According to r2SCAN+rVV10, BaPtTe (P63/mmc) (at 300 K) has a frequency below which heat is carried (50%) of 37 cm-1 and a frequency below which heat is carried (90%) of 70 cm-1. At the r2SCAN level, Li2WO6Te (P21/c, #14) (at T = 300 K) shows a frequency below which heat is carried (50%) of 43 cm-1 and a frequency below which heat is carried (90%) of 117 cm-1. According to r2SCAN, ScIn(PO4)2 (I-4m2) (at 600 K) has a frequency below which heat is carried (50%) of 95 cm-1 and a frequency below which heat is carried (90%) of 321 cm-1. According to r2SCAN, Ti2Y2O5S2 (I4/mmm, #139) (at T = 300 K) has a frequency below which heat is carried (50%) of 83 cm-1 and a frequency below which heat is carried (90%) of 284 cm-1. According to r2SCAN, NbAlBa2O6 (Fm-3m, #225) (at T = 600 K) has a frequency below which heat is carried (50%) of 78 cm-1 and a frequency below which heat is carried (90%) of 315 cm-1. According to r2SCAN+U, CrGa2NiO6 (C2/c, #15) (at T = 600 K) has a frequency below which heat is carried (50%) of 71 cm-1 and a frequency below which heat is carried (90%) of 187 cm-1. At the r2SCAN level, cubic Sc2O3 (at T = 600 K) shows a frequency below which heat is carried (50%) of 82 cm-1 and a frequency below which heat is carried (90%) of 222 cm-1. At the r2SCAN+rVV10 level, NaH6TeO6F (R3, #146) (at T = 300 K) shows a frequency below which heat is carried (50%) of 49 cm-1 and a frequency below which heat is carried (90%) of 119 cm-1. According to r2SCAN+rVV10, VO2F (Pnma, #62) (at T = 600 K) has a frequency below which heat is carried (50%) of 99 cm-1 and a frequency below which heat is carried (90%) of 666 cm-1. According to r2SCAN+rVV10, α-BeI2 (Ibam) (at 600 K) has a frequency below which heat is carried (50%) of 53 cm-1 and a frequency below which heat is carried (90%) of 395 cm-1. According to r2SCAN, paracelsian-type Ga2SrSi2O8 (at T = 600 K) has a frequency below which heat is carried (50%) of 45 cm-1 and a frequency below which heat is carried (90%) of 141 cm-1. According to r2SCAN, Bi2Sr2O2Se3 (C2/m, #12) (at T = 300 K) has a frequency below which heat is carried (50%) of 42 cm-1 and a frequency below which heat is carried (90%) of 318 cm-1. According to r2SCAN, WCuO3F2 (P21/m, #11) (at T = 600 K) has a frequency below which heat is carried (50%) of 75 cm-1 and a frequency below which heat is carried (90%) of 732 cm-1. According to r2SCAN+rVV10, CdK4Cl6 (R-3c, #167) (at T = 300 K) has a frequency below which heat is carried (50%) of 35 cm-1 and a frequency below which heat is carried (90%) of 113 cm-1. At the r2SCAN+rVV10 level, Sr5As2OSe (Cmc21, #36) (at T = 300 K) shows a frequency below which heat is carried (50%) of 41 cm-1 and a frequency below which heat is carried (90%) of 141 cm-1. At the r2SCAN+rVV10 level, 6R-PbI2 (R-3m, #166) (at T = 300 K) shows a frequency below which heat is carried (50%) of 22 cm-1 and a frequency below which heat is carried (90%) of 84 cm-1. At the r2SCAN level, SrGe3S4 (Pm, #6) (at T = 600 K) shows a frequency below which heat is carried (50%) of 52 cm-1 and a frequency below which heat is carried (90%) of 145 cm-1. At the r2SCAN+U level, Mn3SiO4F2 (Pnma, #62) (at T = 600 K) shows a frequency below which heat is carried (50%) of 65 cm-1 and a frequency below which heat is carried (90%) of 211 cm-1. At the r2SCAN level, LaSr2SbO6 (R-3, #148) (at T = 300 K) shows a frequency below which heat is carried (50%) of 80 cm-1 and a frequency below which heat is carried (90%) of 361 cm-1. According to r2SCAN, Sr3BN3 (P4/mmm, #123) (at T = 600 K) has a frequency below which heat is carried (50%) of 75 cm-1 and a frequency below which heat is carried (90%) of 255 cm-1. At the r2SCAN+rVV10 level, LaCaAsSe (R3m, #160) (at T = 300 K) shows a frequency below which heat is carried (50%) of 66 cm-1 and a frequency below which heat is carried (90%) of 122 cm-1. According to r2SCAN, HfCa2O4 (Pbam, #55) (at T = 300 K) has a frequency below which heat is carried (50%) of 77 cm-1 and a frequency below which heat is carried (90%) of 246 cm-1. At the r2SCAN level, TbN (Fm-3m) (at 300 K) shows a frequency below which heat is carried (50%) of 114 cm-1 and a frequency below which heat is carried (90%) of 324 cm-1. At the r2SCAN level, Sn2Ca3O7 (Cmc21, #36) (at T = 600 K) shows a frequency below which heat is carried (50%) of 68 cm-1 and a frequency below which heat is carried (90%) of 262 cm-1.